First-principles data

SiCl₂ on the Ni/Si-terminated (111) surface of NiSi; r²SCAN+rVV10//rev-vdW-DF2 (remark: the same calculation in rev-vdW-DF2 missed its lab check); binding energy to the surface (negative if bound): -2.80 eV; ΔE_form with HCl, SiH₄ and H₂ gases as the energy reference: -2.71 eV
cyclo[CH(SiI₃)CHCHCHCH] on Si-terminated PtSi(011) (axes b < a < c); rev-vdW-DF2 (remark: this method missed its lab check); binding energy to the surface (negative if bound): -2.34 eV; formation energy relative to HI(g), SiH₄(g), CH₄(g) and H₂(g): 1.47 eV
HF adsorbed on δ-Ni₂Si(100) (b < a < c setting) with Ni termination; r²SCAN+rVV10//rev-vdW-DF2 (remark: the same calculation in rev-vdW-DF2 missed its lab check); binding energy to the surface (negative if bound): -0.40 eV
SnH₄ adsorbed on α-cristobalite SiO₂(101) with 4.9 × 10¹⁴ single silanols per cm², coverage 0.61 per nm², intact; RPBE-D3//r²SCAN+rVV10 (remark: the same calculation in r2SCAN+rVV10 missed its lab check); ΔE_ads (negative means binding): -0.22 eV
phenol adsorbed on Si(100)-(2×1), with one H on each dimer atom, coverage 0.85 per nm², intact; rev-vdW-DF2//r²SCAN+rVV10 (remark: not checked against measurements); ΔE_ads (negative means binding): -0.35 eV
EtSH adsorbed on a free monolayer of MoS2, coverage 0.72 per nm², intact; RPA@PBEsol//r²SCAN+rVV10 (remark: not checked against measurements); ΔE_ads (negative means binding): -0.25 eV
SiHMe3 adsorbed on amorphous Al2O3 with 7.2 OH per nm², coverage 0.90 per nm², intact; HSE06-D3//r²SCAN+rVV10 (remark: not checked against measurements; one small patch, and a learned potential made the glass; the surface is metastable, as it has a lower form); ΔE_ads (negative means binding): -0.69 eV
CpH adsorbed on Ru(0001), with a quarter layer of O in hcp hollows (2×2), coverage 0.99 per nm², intact; vdW-DF2 (remark: not checked against measurements; a bond of the surface opens); ΔE_ads (negative means binding): -0.02 eV
SiCl₃CH₃* on Si-terminated Mo₅Si₃(110); r²SCAN+rVV10//rev-vdW-DF2 (remark: the same calculation in rev-vdW-DF2 missed its lab check); binding energy to the surface (negative if bound): -0.45 eV; formation energy relative to CH₄(g), SiH₄(g), HCl(g) and H₂(g): -2.94 eV
C₂H₆ on bare, buckled-dimer Si₀.₅Ge₀.₅(100) with p(2×2) periodicity, coverage 0.82 per nm², intact; r²SCAN+rVV10 (remark: this method missed its lab check; one random arrangement of the alloy); ΔE_ads (negative means binding): -0.28 eV
TiCl₄* on Al-terminated Al₃Ti(110); r²SCAN+rVV10//rev-vdW-DF2 (remark: the same calculation in rev-vdW-DF2 missed its lab check); binding energy to the surface (negative if bound): -2.47 eV; E_f [reference phases: Ti(s), HCl(g), H₂(g)]: -7.51 eV
SiH2I2 adsorbed on fluorinated monoclinic ZrO2(-111), with 18.0 F per nm², coverage 0.75 per nm², intact; RPBE-D3//r²SCAN+rVV10 (remark: not checked against measurements; the surface is metastable, as it has a lower form); ΔE_ads (negative means binding): -0.44 eV
CH₂CCHCCH* on Al-terminated RuAl(100); rev-vdW-DF2 (remark: this method missed its lab check); binding energy to the surface (negative if bound): -3.07 eV; formation energy (reference species: CH₄(g), H₂(g)): 6.30 eV
HfCl₄/Ge(100)-(2×1) with SH and H on opposite ends of each dimer and every SH on the same side of the row, coverage 0.78 per nm², intact; rev-vdW-DF2//r²SCAN+rVV10 (remark: not checked against measurements); ΔE_ads (negative means binding): -0.76 eV
aniline adsorbed on bare α-MoO3(010), coverage 0.77 per nm², intact; rev-vdW-DF2//r²SCAN+rVV10 (remark: the gap nearly closes, so it's sensitive to the cell and method); ΔE_ads (negative means binding): -0.76 eV
OH on a distorted clean cubic TaN(100) surface, coverage 0.65 per nm², intact; rev-vdW-DF2 (remark: the same calculation in r2SCAN+rVV10 missed its lab check; the thin slab distorts; the surface is metastable, as it has a lower form); ΔE_ads (negative means binding): -4.59 eV